DFT results

Calculations on HfNiSi (Pnma) with r²SCAN yield a shear modulus of 115 GPa and a Young's modulus of 286 GPa. Calculations on ZrO2 (P42/nmc) with HSE06 yield a formation energy of -3.6 eV per atom. As measured, ZrO2 (monoclinic, P21/c) has a formation enthalpy of -261.5 kcal/mol (298 K). With r²SCAN, we obtain for Mo3B2 (P4/mbm) a shear modulus of 186 GPa and a Young's modulus of 467 GPa. With r²SCAN, we obtain for a (012) slab of MnSi (P21/c) a work function of 4.5 eV. With r²SCAN, we obtain for MgAuAs (Pnma) a density of 8.53 g/cm³, an energy above competing phases of 138 meV/atom, a cohesive energy of 3.02 eV/atom and a states at Fermi level of 0.02 per eV per atom. With HSE06, we obtain for Ba2Co3O6(O2) (I-42m) a density of 4.17 g/cm³ and an energy above competing phases of 25 meV/atom. Calculations on Heusler Ir2MnGa with LDA yield a twist of the spin spiral, by the generalised Bloch theorem of 0 ° per nm. Calculations on Mg2MoO5 (C2/c) with r²SCAN yield a formation energy of -2.6 eV per atom. Calculations on alpha-MnO2 (transition: Néel) with r2SCAN+U fit to orders, Monte Carlo yield a Néel temperature by the fit to orders of 106 K. Measurements on MnO2 (I4/m) find a Néel temperature of 24.5 K (α, bulk). With r2SCAN+U, we obtain for La2FeCrO6 (P21/c) a volume of 12 Å³ per atom. With r2SCAN+rVV10, we obtain for Mo2SiO7 (P21/m) a density of 4.53 g/cm³, an energy above competing phases of 36 meV/atom, a cohesive energy of 6.05 eV/atom and a states at Fermi level of 0.15 per eV per atom. Calculations on MnFe6In3GaTiO18 (P3) with r2SCAN+U (remark: the magnetic order is undecided) yield a net magnetic moment of 0.2 μB per atom. With r²SCAN, we obtain for beta-MnGa2S4 a formation energy of -0.9 eV per atom. With HSE06, we obtain for B3O3N (Pmc21) a computed least direct gap of 9.51 eV. With r²SCAN, we obtain for ZrRu2O6 (P21/c) a largest atomic moment of 0.95 μB, a magnetisation of 0.00 T, a size of the spin polarisation at Fermi level of 0.00 % and a lead of parallel spins over the best other order of -98 meV per magnetic atom. Calculations on Mg6CoFe17O31N (P1) with r²SCAN yield a formation energy of -1.9 eV per atom. With r2SCAN+rVV10, we obtain for AcTlPo2 (R-3m) a volume of 42 Å³ per atom. With r²SCAN, we obtain for TmTe (Fm-3m) (remark: 4f moments left out) a net magnetic moment of 0.0 μB per atom. Calculations on Cu4HfO4 (Pcca) with r2SCAN+rVV10 yield a volume of 13 Å³ per atom. With r2SCAN+D4, we obtain for the (0001) surface of As2Te3 (R3c) a surface energy of 0.2 J/m². With r²SCAN, we obtain for Ca4SnBi4 (P3m1) a formation energy of -0.8 eV per atom. Calculations on VFe6Ir2Ga3 (Imm2) with r2SCAN+rVV10 yield a largest atomic moment of 2.86 μB, a magnetisation of 1.08 T and a size of the spin polarisation at Fermi level of 23 %. With r²SCAN, we obtain for a (10-3) slab of Mn2Fe5 (P-1) a surface energy of 2.2 J/m². Calculations on CsSr4YAs4 (Cm) (no spin) with r²SCAN yield a density of 4.05 g/cm³ and a cohesive energy of 3.56 eV/atom.